Simulation summary

When the gas-phase dissociative ionization e⁻ + Mo(CO)5(SMe2) → Mo(CO)4(SMe2)⁺ + CO + 2 e⁻ is calculated with ωB97M-V//ωB97X-D3(BJ) (remark: not checked against measurements; far from the other functionals), the thermodynamic threshold (T = 0 K) is 8.46 eV.
We ran PBE0-D3(BJ)//ωB97X-D3(BJ) on the gas-phase dissociative ionization e⁻ + SnMe3(NiPr2) → SnMe2(NiPr2)⁺ + CH3 + 2 e⁻ (remark: not checked against measurements) and found that its thermodynamic threshold (T = 0 K) is 8.50 eV.
We ran CCSD(T)//ωB97X-D3(BJ) on the gas-phase dissociative ionization e⁻ + B(CH2SiMe3)Cl2 → BCl2 + CH2SiMe3⁺ (rearranged) + 2 e⁻ (remark: not checked against measurements) and found that its thermodynamic threshold (T = 0 K) is 11.16 eV.
When the gas-phase ion-pair formation e⁻ + Htriaz → (CH3)2CHNHNNC(CH3)2⁺ + H⁻ + e⁻ (parent molecule: 1,3-diisopropyltriazene) is calculated with CCSD(T)//ωB97X-D3(BJ) (remark: not checked against measurements), the thermodynamic threshold (T = 0 K) is 8.65 eV.
When the gas-phase dissociative electron attachment e⁻ + BCl2(iPr-amd) → BCl(iPr-amd)⁻ + Cl (iPr-amd: N,N'-diisopropylacetamidinato) is calculated with PBE0-D3(BJ)//ωB97X-D3(BJ) (remark: not checked against measurements), the thermodynamic threshold (T = 0 K) is 4.01 eV.
We ran B2GP-PLYP-D3(BJ)//ωB97X-D3(BJ) on the gas-phase dissociative electron attachment e⁻ + Ti(tBu)(OMe)3 → Ti(tBu)(OMe)2⁻ (rearranged) + OCH3 (remark: not checked against measurements; a ground state's spin is unsure) and found that its thermodynamic threshold (T = 0 K) is 4.47 eV.
When the gas-phase dissociative ionization e⁻ + ZrPh(OMe)3 → Zr(OMe)3⁺ + Ph + 2 e⁻ is calculated with B2GP-PLYP-D3(BJ)//ωB97X-D3(BJ) (remark: not checked against measurements), the thermodynamic threshold (T = 0 K) is 9.44 eV.
When the gas-phase dissociative electron attachment e⁻ + MoCl2(NCMe)2 → MoCl(NCMe)2⁻ + Cl (NCMe: acetonitrile) is calculated with r2SCAN-D4//ωB97X-D3(BJ) (remark: not checked against measurements), the thermodynamic threshold (T = 0 K) is 1.42 eV.
We ran ωB97M-V//ωB97X-D3(BJ) on the gas-phase ion-pair formation e⁻ + Mn(iPr-amd)2 → Mn(iPr-amd)⁺ + iPr-amd⁻ + e⁻ (iPr-amd: N,N'-diisopropylacetamidinato) (remark: not checked against measurements) and found that its thermodynamic threshold (T = 0 K) is 8.03 eV.
When electron-attachment-induced C2H4 loss from gas-phase HfCl4(C2H4) giving HfCl4⁻ is calculated with CCSD(T)//ωB97X-D3(BJ) (remark: not checked against measurements), the thermodynamic threshold (T = 0 K) is -0.97 eV.
When the gas-phase dissociative ionization e⁻ + Zr(NCO)(NMe2)3 → Zr(NCO)(NMe2)2 + NMe2⁺ (rearranged) + 2 e⁻ is calculated with B2GP-PLYP-D3(BJ)//ωB97X-D3(BJ) (remark: not checked against measurements), the thermodynamic threshold (T = 0 K) is 9.70 eV.
When the gas-phase ion-pair formation e⁻ + PtF(acac) → Pt(acac)⁺ + F⁻ + e⁻ (acac: acetylacetonato) is calculated with r2SCAN-D4//ωB97X-D3(BJ) (remark: not checked against measurements), the thermodynamic threshold (T = 0 K) is 8.21 eV.
When the gas-phase ion-pair formation e⁻ + P(OH)(OiPr)2 → P(OH)(OiPr)⁺ + OiPr⁻ + e⁻ is calculated with r2SCAN-D4//ωB97X-D3(BJ) (remark: not checked against measurements), the thermodynamic threshold (T = 0 K) is 8.65 eV.
When the gas-phase dissociative electron attachment e⁻ + Ti(NHMe)(NMe2)3 → Ti(NHMe)(NMe2)2 + NMe2⁻ is calculated with PBE0-D3(BJ)//ωB97X-D3(BJ) (remark: not checked against measurements), the thermodynamic threshold (T = 0 K) is 2.82 eV.
When the gas-phase dissociative electron attachment e⁻ + La(NH2)(OEt)2 → La(NH2)(OEt)⁻ + OEt is calculated with PBE0-D3(BJ)//ωB97X-D3(BJ) (remark: not checked against measurements; a structure keeps a stray imaginary mode), the thermodynamic threshold (T = 0 K) is 3.89 eV.
We ran B2GP-PLYP-D3(BJ)//ωB97X-D3(BJ) on the gas-phase ion-pair formation e⁻ + CrCp(NH2) → Cr(NH2)⁺ + Cp⁻ + e⁻ (remark: not checked against measurements; spin-contaminated) and found that its thermodynamic threshold (T = 0 K) is 8.65 eV.